{"formula": "Nd2(C2O4)(HPO3)2·4H2O", "sg": "P-1, triclinic", "xc": "DFT-r2SCAN", "CBM effective mass [m₀]": 19.00}
{"formula": "BaAgScTe3", "sg": "Cmcm", "xc": "r2SCAN+rVV10", "m_h* (∥ a) [m₀]": 0.20, "hole effective mass along the c axis [m₀]": 0.59, "hole effective mass along the b axis [m₀]": 0.86}
{"formula": "FeAu2CrS4", "sg": "P-3m1, trigonal", "xc": "DFT-r2SCAN", "size of the spin moment per iron atom with spin-orbit interaction included [Bohr magnetons]": 1.10, "size of the spin moment per chromium atom with spin-orbit interaction included [Bohr magnetons]": 2.62}
{"formula": "Hf4C2Se", "sg": "R-3m, rhombohedral", "xc": "DFT-r2SCAN", "net magnetic moment μ [Bohr magnetons per atom]": 0.0}